Simulation summary

Task: estimate the r²SCAN+rVV10 result for an O atom (bonded to Ru, and to Zn of the surface) of intact adsorbed RuO4 on bare amorphous InGaZnO4 (coverage 0.86 per nm²) (remark: one small patch, and a learned potential made the glass).
Answer: O-Ru bond distance 1.75 Å, O(adsorbate)-Zn(surface) bond distance 2.03 Å and height h above the top non-H atom of the adsorbate-free slab 0.3 Å

Q: What does r²SCAN+rVV10 give for an O atom (bonded to Ru, and to 3 Cu of the surface; one of 3 alike) of intact adsorbed RuO4 on pristine Cu(111) (adsorbed at an areal density of 1.14/nm²)?
A: The O-Ru bond distance is 1.91 Å, the length of the shortest bond from oxygen to surface copper is 1.98 Å, the longest O–Cu bond length to the surface is 2.21 Å and the height h above the top non-H atom of the adsorbate-free slab is 1.4 Å.

Q: What does r²SCAN+rVV10 give for an O atom (bonded to Ru, and to 3 W of the surface; one of 3 alike) of intact adsorbed RuO4 on pristine W(110) (adsorbed at an areal density of 0.88/nm²) (remark: partly dissociated, with a bond stretched by over 18%; at best metastable, as a reacted form is lower)?
A: The O-Ru bond distance is 2.10 Å, the length of the shortest bond from oxygen to surface tungsten is 2.07 Å, the longest O–W bond length to the surface is 2.22 Å and the height h above the top non-H atom of the adsorbate-free slab is 1.3 Å.

Q: What does r²SCAN+rVV10 give for an O atom (bonded to Ru, and to Ir of the surface; one of 3 alike) of intact adsorbed RuO4 on (2×2) phase of fcc-site O on Ir(111) at 1/4 ML coverage (adsorbed at an areal density of 0.98/nm²) (remark: a bond of the surface opens)?
A: The O-Ru bond distance is 1.84 Å, the O(adsorbate)-Ir(surface) bond distance is 1.96 Å and the height h above the top non-H atom of the adsorbate-free slab is 0.8 Å.

Q: What does r²SCAN+rVV10 give for a surface O atom (bonded to 3 Ru, and to Si of the adsorbate; 0.1 Å above the adsorbate-free surface's top heavy atom) beside intact adsorbed SiH2I2 on Ru(0001) with a quarter monolayer of atomic oxygen adsorbed at hcp hollows in a (2×2) arrangement (adsorbed at an areal density of 0.99/nm²) (remark: at best metastable, as a reacted form is lower)?
A: The O-Ru bond distance is 2.10 Å and the substrate–adsorbate bond distance d(O–Si) is 1.81 Å.

Task: estimate the r²SCAN+rVV10 result for an O atom (bonded to Ru) of intact adsorbed RuO4 on bare Rh(111) (coverage 1.01 per nm²) (remark: partly dissociated, with a bond stretched by over 18%; at best metastable, as a reacted form is lower).
Answer: O-Ru bond distance 1.66 Å and height h above the top non-H atom of the adsorbate-free slab 3.5 Å

Q: What does r²SCAN+rVV10 give for an O atom (in O4Ru; bonded to Ru, and to Si of the surface) of reacted RuO4 (turned into CH3O4Ru (with CH3 from the slab, on Si)) on amorphous SiO2 surface with Si-CH3 species at an areal density of 4.1 nm⁻² (adsorbed at an areal density of 0.69/nm²) (remark: one small patch, and a learned potential made the glass; other products may be lower)?
A: The O-Ru bond distance is 1.91 Å, the O(adsorbate)-Si(surface) bond distance is 1.62 Å and the height h above the top non-H atom of the adsorbate-free slab is 0.2 Å.